Simulation summary

compound; symmetry; method; colour CIELAB (L*); colour CIELAB (a*); colour CIELAB (b*); colour CIELAB (C*)
monoclinic Sc8RhPd2; C2/m; r²SCAN; 74; 2; 8; 9
tetragonal CoPt4; I4/m; r²SCAN; 86; -1; 2; 2
orthorhombic Ba3Pd4Sb4; Pmmm; r2SCAN+rVV10; 68; -1; 1; 1
rhombohedral Li2Fe3PtO8; R-3m; r2SCAN+U; 49; 4; 1; 4
SrAgSn; Imm2; r²SCAN; 79; -3; 1; 3
tetragonal Gd2RuOsP2O2; P-4m2; r²SCAN; 71; 1; 6; 6
tetragonal IrAu8; I4/mmm; r²SCAN; 83; 2; 6; 6
tetragonal NiCu6Au; P4/mmm; r²SCAN; 85; 0.00; 6; 6
orthorhombic Zr4BS3; Cmmm; r²SCAN; 75; 1; 14; 14
tetragonal MgZr2Rh2; P4/mbm; r²SCAN; 76; -5; 3; 6
zeta-V4C3; -; r²SCAN; 80; 0.00; 6; 6
monoclinic La3IrPd; C2/m; r²SCAN; 71; 4; 4; 5
trigonal RhPd2In6; P-3m1; r²SCAN; 81; 7; 5; 9
Zr2ZnAs; P21/m; r²SCAN; 73; 1; 1; 2
tetragonal MnPd4In3; P4/mmm; r²SCAN; 72; 5; -3; 6
hexagonal LiCaPb; P-6m2; r²SCAN; 76; -7; -4; 8
rhombohedral Ca3Rh8In; R3m; r²SCAN; 85; 1; 2; 3
tetragonal ScZr2Al; I4/mmm; r²SCAN; 81; 3; 1; 3
monoclinic PdAg2Ga8; C2/m; r²SCAN; 90; -1; 1; 1
rhombohedral Mg3Rh3In; R-3m; r²SCAN; 81; -2; 3; 4
monoclinic CuAu3Zn; C2/c; r²SCAN; 89; 5; 21; 22
rhombohedral Au2BiSb3; R-3; r2SCAN+rVV10; 84; 1; 0.00; 1
UHg2; P6/mmm; r²SCAN; 82; 0.00; 1; 1
monoclinic CaCuZn11; C2/m; r²SCAN; 88; 0.00; 0.00; 0.00
cubic Rh3BiH; Pm-3m; r²SCAN; 88; -3; 4; 5
orthorhombic Ag2SnSe3; Imm2; r2SCAN+rVV10; 57; 3; 2; 4
rhombohedral YRh2IrGa4; R-3m; r²SCAN; 75; -1; 5; 5
monoclinic Sc2MgHfAs4; P2/m; r²SCAN; 73; -2; 6; 6
orthorhombic CaLaGa2; Amm2; r²SCAN; 77; -3; -1; 3
TbAl3; R-3m; r²SCAN; 81; 0.00; -3; 3
orthorhombic Ti2CrSi6; C222; r²SCAN; 76; 1; 2; 2
Ba2NiAu; Amm2; r²SCAN; 78; -1; -3; 3